DFT results

compound, symmetry, case, method, remark, result
Al2O3 on (0001)-oriented Al0.25Ga0.75N, -, "O vacancy (charge +2; 1.1 Å into the amorphous Al2O3 from the interface at the N face (000-1) of Al0.25Ga0.75N; nearest its centre are Al at 2.1 Å, Al at 2.5 Å and O at 2.5 Å) in a stack", PBEsol on HSE06 geometries, atoms' shifts narrowly missed their lab check; one small model of the interface; the glass has partly ordered; includes a wider rearrangement of the stack, "defect-induced Al 2p BE shift in the initial-state approximation (one atom, 2.1 Å from the defect center) 0.96 eV; initial-state ΔBE(Al 2p) due to the defect (single atom, lower ΔBE of 2 site types 2.5 Å from defect center) 0.28 eV; initial-state Al 2p core-level shift (CLS) in binding energy due to the defect for a single atom at 2.5 Å from its centre (higher in value of 2 inequivalent sites there) 1.59 eV; defect-induced O 1s BE shift in the initial-state approximation (one atom, 2.5 Å from the defect center) 1.02 eV; defect-induced N 1s BE shift in the initial-state approximation (one atom, 2.6 Å from the defect center) 0.89 eV; defect-induced O 1s BE shift in the initial-state approximation (one atom, 2.6 Å from the defect center) 0.05 eV"
gallium arsenide, F-43m, "C_As substitutional defect in the As core of a pure-edge Lomer dislocation, Burgers vector 1/2⟨110⟩, line along ⟨110⟩, glide plane (001), core structure: 5/7 ring, one defect per 16.0 Å of line", r²SCAN, "this method missed its lab check in Si; includes the potential of a charged line, which depends on the cell; the crystal between the cell's cores is strongly sheared", "defect–dislocation interaction energy, attraction counted as positive, Fermi energy 0.24 eV above the valence band edge 1.44 eV; defect–dislocation interaction energy, attraction counted as positive, Fermi energy 0.37 eV above the valence band edge 1.44 eV"
pair of neutral Cl and Fe atoms in vacuum, -, "lowest electronic state found, classical scattering, repulsive part of the potential, vs. center-of-mass energy", scalar-relativistic CCSD(T), "not checked against measurements; less sure, as one determinant describes the pair poorly", σMT(E = 100 eV) 3.00 Å²; σMT(E = 300 eV) 1.79 Å²; σMT(E = 1000 eV) 0.928 Å²; σMT(E = 3000 eV) 0.435 Å²
wurtzite AlN with Zn on 16.7% of the cation sites and Ti on 16.7% of the cation sites, -, "(0001) film at +2% biaxial strain, one quasi-random Al32Zn8Ti8N48 cell", PBEsol, not checked against measurements, "clamped static relative permittivity perpendicular to the c axis 11.01; static dielectric constant parallel to c at constant strain, ε∥^S 14.62"
a-InGaZnO4 (cooling rate 270 K/ps), -, "O atom (bonded to 2 In, 1 Ga and 1 Zn; 2.89 Å from the defect) at an O vacancy holding one H (charge +1; as H on metal; the missing O was bonded to 2 In, 1 Ga and 1 Zn; nearest metals In at 2.0 Å, Zn at 2.2 Å, In at 2.8 Å, Ga at 3.3 Å and Ga at 3.5 Å)", r²SCAN, "such values missed their lab check; a learned potential made the glass; includes a lasting rearrangement of the glass; the sign means little, as η is near 1", ¹⁷O C_Q 2.84 MHz; EFG asymmetry parameter η 0.97
fragmentation of gaseous TaO(OH)2 into TaO(OH) and OH⁻ upon electron capture, -, -, B2GP-PLYP-D3(BJ)//ωB97X-D3(BJ), not checked against measurements, thermodynamic threshold (T = 0 K) 3.87 eV
"aqueous conversion of [Ni(C6H5O7)(H2O)3]⁻ (octahedral, triplet, ligand bound by 1 alcohol OH and 2 carboxyl O, protonated at coordinated alcohol O) to [Ni(C6H5O7)(H2O)4]⁻ (octahedral, triplet, ligand bound by 1 alcohol OH and 1 carboxyl O, protonated at coordinated alcohol O)", -, "balanced by liquid water; ligand, in any protonation state: citrate", LC-ωPBE-D3(BJ)/SMD//B3LYP-D4 with no outer waters, not checked against measurements, standard Gibbs free energy change at 25 °C 34.1 kJ mol⁻¹
"amorphous SiO2 with a methylated surface, used as a model of SiOCH, having 2.8 Si-CH3 and 1.4 OH per square nanometer", -, "reaction O-H* + AsH3 → O-AsH2* + H2, A = 1.45 nm² per cell", optB88-vdW//r2SCAN+rVV10, not checked against measurements; one patch of a glass that a learned potential made; the slab may have a lower form, adsorbed-product state energy with respect to the isolated reactants 0.06 eV; energy of the separated products relative to the separated reactants 0.14 eV; desorption energy E_des of the gas-phase product 0.08 eV
bulk AlF3, R-3c, etch reaction AlF3(s) + NH3(g) → AlF3(NH3)(g), ωB97M-V//r2SCAN+rVV10, only r2SCAN+rVV10 has a lab check's verdict, energy of the overall reaction per atom removed 1.46 eV
pre-reactive complex for gas-phase ligand exchange between MoOCl3 and SiH2I2 to form MoOCl2I and SiH2ClI, -, doublet state, ωB97M-V//ωB97X-D3(BJ), not checked against measurements, 298 K enthalpy referenced to the isolated reactants -34.4 kJ mol⁻¹
gas-phase dissociative ionization e⁻ + BMe(OiPr) → B(OiPr)⁺ + CH3 + 2 e⁻, -, -, CCSD(T)//ωB97X-D3(BJ), not checked against measurements, thermodynamic threshold (T = 0 K) 10.93 eV
amorphous In-Ga-Zn oxide (In:Ga:Zn = 3:1:2), -, "In atom (bonded to 5 O; 3.79 Å from the defect) at an O vacancy holding one H (charge +1; as H on metal; the missing O was bonded to 1 In and 3 Zn; nearest metals Zn at 2.0 Å, In at 2.1 Å, Zn at 2.4 Å, Zn at 2.5 Å and Zn at 3.4 Å)", HSE06 on r2SCAN geometries, "such values missed their lab check, which had only other elements; a learned potential made the glass", C_Q(¹¹⁵In) 175 MHz
gas-phase dissociation SnMe2(CF3)⁺ → SnMe2⁺ + CF3, -, -, ωB97M-V//ωB97X-D3(BJ), not checked against measurements, ΔE of dissociation at 0 K 2.29 eV
SiO2 on the polar faces of Al0.25Ga0.75N, -, Si atom (bonded to 4 O at 1.60 to 1.63 Å; 6.0 Å into the amorphous SiO2 from the interface at the N face (000-1) of Al0.25Ga0.75N) in a stack, HSE06, one small model of the interface, ground-state intrinsic atomic orbital charge q_IAO of Si 1.85 e
NbAl3, I4/mmm, "H migration by the interstitial mechanism, no tunneling, in the fastest direction, within the (001) plane", PBEsol + harmonic transition-state theory on rescaled r2SCAN geometries and vibrations, not checked against measurements, common logarithm of the diffusion constant in m² s⁻¹ at 100 °C -13.4; common logarithm of the diffusion constant in m² s⁻¹ at 400 °C -10.0; common logarithm of the diffusion constant in m² s⁻¹ at 800 °C -8.5; diffusion activation energy Q (from the slope of the Arrhenius plot at 400 °C) 0.55 eV; log10 of the diffusion pre-exponential factor D0 (m²/s) at 400 °C -5.9
rhombohedral germanium telluride, -, C interstitial, DD-RSH-CAM, a lower state may be missing; this method missed its lab check, q_max (stable charge states) 0.00 e; minimum stable charge state -2 e